Calculated properties

OH-terminated amorphous SiO<sub>2</sub> (4.1 OH nm⁻²), reaction C11H19O2* + H2O → Hthd + OH* at a full inhibitor layer of 2,2,6,6-tetramethyl-3,5-heptanedione (enol) (bound by Hthd + OH* → C11H19O2* + H2O; 1.4 per nm²), 1.45 nm² supercell; ωB97M-V//r2SCAN+rVV10 (remark: r2SCAN+rVV10 missed its lab check on layers' densities and losses; one patch of a glass that a learned potential made; the reference surface relaxed to a lower form; the slab has a lower form); energy barrier with respect to the adsorbed state: 1.36 eV; E<sub>TS</sub> relative to the separated reactants: 0.92 eV; reaction energy to the adsorbed products, relative to the separated reactants: -0.24 eV; ΔE<sub>r</sub> for non-interacting reactants going to non-interacting products: 0.57 eV; product desorption energy: 0.81 eV
clean Si(001)-2×1, reaction SnH4(g) → SnH3* + H* (dissociative adsorption) at the two atoms of one dimer (bare Si and bare Si), 2.36 nm² cell; RPBE//r2SCAN+rVV10 (remark: r2SCAN+rVV10 missed its lab check on barriers; a barrierless path may exist); activation energy with respect to the adsorbed reactant: 0.03 eV; E<sub>TS</sub> relative to separated reactants: -0.18 eV; barrier for the reverse reaction: 1.75 eV